DFT results

compound  space group  system  theory  remark  result
FeNiZn$_{2}$  P4/mmm, no. 123  -  PBEsol+DMFT  -  largest lasting moment of a d shell in the paramagnet 2.026 μB; largest instantaneous moment of a d shell 2.401 μB
MnRu3Ir2  P2/m  -  PBEsol+DMFT  -  largest lasting moment of a d shell in the paramagnet 1.603 μB; largest instantaneous moment of a d shell 2.577 μB; mass enhancement of the quasiparticles 1.958
V$_{2}$WMoTe$_{8}$  P3m1, no. 156  neutral tellurium vacancy (site 7 of 8), supercell of 48 atoms  PBEsol+DMFT  -  largest lasting moment of a d shell in the paramagnet 1.096 μB; largest instantaneous moment of a d shell 2.262 μB
NbSeI3  C2/c  S substituting for Se, 1 in 8  PBEsol+DMFT  -  largest lasting moment of a d shell in the paramagnet 0.066 μB; largest instantaneous moment of a d shell 1.643 μB
Heusler-type Mn$_{3}$Si  -  -  PBEsol+DMFT  -  largest lasting moment of a d shell in the paramagnet 2.247 μB; largest instantaneous moment of a d shell 2.713 μB
MoP  -  film, in (110) orientation,, thickness t ≈ 8 Å  PBEsol+DMFT  -  largest lasting moment of a d shell in the paramagnet 0.526 μB; largest instantaneous moment of a d shell 1.881 μB; mass enhancement of the quasiparticles 1.307
Mn$_{4}$NiPd$_{5}$Cu$_{2}$  I4/mmm, no. 139  -  PBEsol+DMFT  -  largest lasting moment of a d shell in the paramagnet 3.962 μB; largest instantaneous moment of a d shell 4.047 μB
Ir$_{3}$Co  P-6m2, no. 187  aluminum substituting for cobalt, 1 out of 9  PBEsol+DMFT  doubtful: differences from other cells or methods may come from unequal k-meshes, smearings or other settings  largest lasting moment of a d shell in the paramagnet 0.699 μB; largest instantaneous moment of a d shell 1.621 μB
PdAl  P2$_{1}$3, no. 198  iron substituting for aluminum, 1 out of 16  PBEsol+DMFT  -  largest lasting moment of a d shell in the paramagnet 2.822 μB; largest instantaneous moment of a d shell 2.945 μB
Cr$_{2}$AgS$_{4}$ (001) surface  C2/m, no. 12  d$_{slab}$ = 10.5 Å  PBEsol+DMFT  -  largest lasting moment of a d shell in the paramagnet 2.366 μB; largest instantaneous moment of a d shell 2.809 μB
Mn$_{3}$Ge  Pm-3m, no. 221  -  PBEsol+DMFT  -  largest lasting moment of a d shell in the paramagnet 1.933 μB; largest instantaneous moment of a d shell 2.616 μB
delafossite PdCoO2  R-3m  -  PBEsol+DMFT  -  largest lasting moment of a d shell in the paramagnet 0.087 μB; largest instantaneous moment of a d shell 1.031 μB
Sc$_{2}$Co$_{3}$Al  P6$_{3}$/mmc, no. 194  -  PBEsol+DMFT  -  largest lasting moment of a d shell in the paramagnet 0.255 μB; largest instantaneous moment of a d shell 1.433 μB; mass enhancement of the quasiparticles 1.426
CrIr3  Pm-3m  Nb substituting for Ir, 4.17% Nb  PBEsol+DMFT  -  largest lasting moment of a d shell in the paramagnet 1.082 μB; largest instantaneous moment of a d shell 2.279 μB
La8Rh3Co  R-3m  neutral Co-on-Rh antisite, 24-atom cell  PBEsol+DMFT  -  largest lasting moment of a d shell in the paramagnet 0.075 μB; largest instantaneous moment of a d shell 1.395 μB
HfFe$_{4}$Pt  F-43m, no. 216  neutral platinum vacancy, supercell of 24 atoms  PBEsol+DMFT  -  largest lasting moment of a d shell in the paramagnet 1.638 μB; largest instantaneous moment of a d shell 2.286 μB
RuInO$_{4}$ (001) surface  P2/c, no. 13  d$_{slab}$ = 10.4 Å  PBEsol+DMFT  not the ground state  largest lasting moment of a d shell in the paramagnet 2.328 μB; largest instantaneous moment of a d shell 2.651 μB
Nb$_{2}$TaVGe$_{4}$Sb$_{4}$  I4mm, no. 107  -  PBEsol+DMFT  -  largest lasting moment of a d shell in the paramagnet 0.276 μB; largest instantaneous moment of a d shell 1.900 μB; mass enhancement of the quasiparticles 1.145
Cs$_{2}$MnBr$_{6}$  Fm-3m, no. 225  indium substituting for manganese, 1 out of 4  PBEsol+DMFT  -  largest lasting moment of a d shell in the paramagnet 3.430 μB; largest instantaneous moment of a d shell 3.634 μB
alpha-Ta$_{5}$Si$_{3}$  -  iron substituting for tantalum (site 3 of 3), 5% Fe doping  PBEsol+DMFT  -  largest lasting moment of a d shell in the paramagnet 1.891 μB; largest instantaneous moment of a d shell 2.369 μB
CrB-type MnB  -  zirconium substituting for manganese, 1 out of 12  PBEsol+DMFT  -  largest lasting moment of a d shell in the paramagnet 1.584 μB; largest instantaneous moment of a d shell 2.405 μB
Y3Rh2Ag  P4/mmm  (101) surface, 9.7 Å film  PBEsol+DMFT  -  largest lasting moment of a d shell in the paramagnet 0.062 μB; largest instantaneous moment of a d shell 1.204 μB; mass enhancement of the quasiparticles 1.041
Ni$_{5}$Ge (100) surface  Cmmm, no. 65  d$_{slab}$ = 3.5 Å  PBEsol+DMFT  -  largest lasting moment of a d shell in the paramagnet 0.384 μB; largest instantaneous moment of a d shell 1.023 μB; mass enhancement of the quasiparticles 2.470
CsScMnBr6  P312  (11-20) surface, 10.2 Å film  PBEsol+DMFT  -  largest lasting moment of a d shell in the paramagnet 4.873 μB; largest instantaneous moment of a d shell 4.886 μB
MnNiSe2O8  P-3m1  -  PBEsol+DMFT  not the ground state  largest lasting moment of a d shell in the paramagnet 4.884 μB; largest instantaneous moment of a d shell 4.896 μB
Ta2NbVN4  P-6m2  -  PBEsol+DMFT  -  largest lasting moment of a d shell in the paramagnet 0.066 μB; largest instantaneous moment of a d shell 1.686 μB
Ni$_{2}$ZnSnPb$_{3}$  Cm, no. 8  -  PBEsol+DMFT  -  largest lasting moment of a d shell in the paramagnet 0.052 μB; largest instantaneous moment of a d shell 0.950 μB; mass enhancement of the quasiparticles 1.137
Mo$_{2}$CrS$_{2}$Se$_{4}$  P3m1, no. 156  arsenic substituting for selenium (site 2 of 4), 1 out of 16  PBEsol+DMFT  doubtful: the cells may differ in a second way, such as a distortion that only some of them made, so their differences needn't come from the stated change  largest lasting moment of a d shell in the paramagnet 0.929 μB; largest instantaneous moment of a d shell 2.230 μB
Ag$_{3}$VS$_{3}$Se  R3m, no. 160  lead substituting for silver, 1 out of 12  PBEsol+DMFT  -  largest lasting moment of a d shell in the paramagnet 1.323 μB; largest instantaneous moment of a d shell 2.046 μB
Heusler MnCo$_{2}$Si  -  magnesium substituting for silicon, 1 out of 8  PBEsol+DMFT  -  largest lasting moment of a d shell in the paramagnet 3.321 μB; largest instantaneous moment of a d shell 3.514 μB
hexagonal FeGe  -  -  PBEsol+DMFT  -  largest lasting moment of a d shell in the paramagnet 1.020 μB; largest instantaneous moment of a d shell 1.918 μB; mass enhancement of the quasiparticles 2.566
Ti$_{3}$AlC  Pm-3m, no. 221  bromine substituting for carbon, 25% Br doping  PBEsol+DMFT  -  largest lasting moment of a d shell in the paramagnet 0.176 μB; largest instantaneous moment of a d shell 1.656 μB